Computed values

r2SCAN+rVV10 run on amorphous HfO2 surface with an OH density of 6.7 nm⁻², reaction HexSH → C6H13S* + H* (by S-H scission; HexSH = hexanethiol), cell footprint 1.19 nm² (remark: one patch of a glass that a learned potential made; other bonds change too) finished: length of the new H-O bond in the product = 1.03 Å, length of the new S-Hf bond in the product = 2.73 Å
r2SCAN+rVV10 run on amorphous MoO3 with an OH density of 4.1 nm⁻², as a model of native Mo oxide, reaction Ru(tmm)(CO)3 → C7H5O3Ru* + H* (by C-H scission; Ru(tmm)(CO)3 = tricarbonyl(trimethylenemethane)ruthenium), cell footprint 1.46 nm² (remark: one patch of a glass that a learned potential made; other bonds change too) finished: length of the new H-O bond in the product = 1.00 Å, length of the new C-O bond in the product = 1.35 Å
r2SCAN+rVV10 run on amorphous SiO2 with 4.1 OH per nm², reaction aniline → NHPh* + H* (by N-H scission, opening one of the surface's Si-O bonds), 1.45 nm² cell (remark: one patch of a glass that a learned potential made; the slab has a lower form) finished: length of the new H-O bond in the product = 0.97 Å, length of the new N-Si bond in the product = 1.72 Å
r2SCAN+rVV10 run on Cu native-oxide surrogate, Cu2O(100) with 5.6 bridging OH per square nanometer, reaction O-H* + RuO4 → O-RuO3(OH)*, cell footprint 1.43 nm² finished: length of the new H-O bond in the product = 0.97 Å, length of the new Ru-O bond in the product = 1.99 Å
r2SCAN+rVV10 run on amorphous Ta2O5 surface with an OH density of 4.7 nm⁻², reaction EtOH → OEt* + H* (by O-H scission; EtOH = ethanol), cell footprint 1.27 nm² (remark: one patch of a glass that a learned potential made; the slab has a lower form) finished: length of the new H-O bond in the product = 0.96 Å, length of the new O-Ta bond in the product = 1.90 Å
r2SCAN+rVV10 run on amorphous Al2O3 surface with an OH density of 7.2 nm⁻², reaction C4H12NSi* + H2O → C4H13NOSi + H* at a full inhibitor layer of bis(dimethylamino)dimethylsilane (bound by SiMe2(NMe2)2 + H* → SiC4H12N* + C2H7N; 1.8 per nm²), cell footprint 1.11 nm² (remark: one patch of a glass that a learned potential made; the slab has a lower form) finished: length of the new H-O bond in the product (shorter of two) = 0.96 Å, length of the new H-O bond in the product (longer of two) = 0.97 Å
r2SCAN+rVV10 run on amorphous WO3 with 4.1 OH per nm² (a model of tungsten's native oxide), reaction C2H5O* → C2H4 + O* + H* at a full inhibitor layer of ethanol (bound by EtOH + OH* → C2H5O* + H2O; 3.4 per nm²), 1.46 nm² cell (remark: may be too low, as electrons probably enter the slab's coarsely sampled conduction band; one patch of a glass that a learned potential made) finished: length of the new H-O bond in the product = 0.97 Å
r2SCAN+rVV10 run on hydroxylated monoclinic ZrO2(-111), with 4.5 bridging OH per nm², reaction BuPO3H2 → O2P(OH)Bu* + H* (by O-H scission; BuPO3H2 = butylphosphonic acid), 1.33 nm² cell (remark: the product is barely a minimum) finished: length of the new H-O bond in the product = 1.10 Å, length of the new O-Zr bond in the product = 2.10 Å
r2SCAN+rVV10 run on TiN(111) capped by 1 ML O in the next-layer N positions, with one in three O bearing H, reaction H2 → H* + H*, cell footprint 0.93 nm² finished: length of the new H-O bond in the product (shorter of two) = 0.96 Å, length of the new H-O bond in the product (longer of two) = 0.96 Å
r2SCAN+rVV10 run on hydroxylated (0001) surface of wurtzite ZnO with 5.6 bridging OH groups per nm², reaction aniline → NHPh* + H* (by N-H scission), cell footprint 1.08 nm² (remark: the polar slab has an unscreened field) finished: length of the new H-O bond in the product = 1.04 Å, length of the new N-Zn bond in the product = 2.05 Å
r2SCAN+rVV10 run on AlN(0001), with NH2 on three in four of the top Al atoms and NH3 on the rest, reaction N-H* + butanal → N-(butanal·H)*, 1.00 nm² cell (remark: the polar slab has an unscreened field) finished: length of the new H-O bond in the product = 1.03 Å, length of the new C-N bond in the product = 1.52 Å
r2SCAN+rVV10 run on β-Si3N4(0001) with 6.0 OH and 6.0 NH per nm², carrying the product of O-H* + Ru(tmm)(CO)3 → O-Ru(CO)3(tmm·H)*, reaction Ru(CO)3(tmm·H)* + H2 → RuH(CO)3(tmm·H)* + H* (with that H on an atom that held the fragment), 1.50 nm² cell (remark: the slab has a lower form) finished: length of the new H-O bond in the product = 0.99 Å, length of the new Ru-H bond in the product = 1.65 Å
r2SCAN+rVV10 run on amorphous TiO2 surface with an OH density of 4.1 nm⁻², reaction BuPO3H2 → O2P(OH)Bu* + H* (by O-H scission; BuPO3H2 = butylphosphonic acid), cell footprint 1.46 nm² (remark: one patch of a glass that a learned potential made) finished: length of the new H-O bond in the product = 0.97 Å, length of the new O-Ti bond in the product = 1.97 Å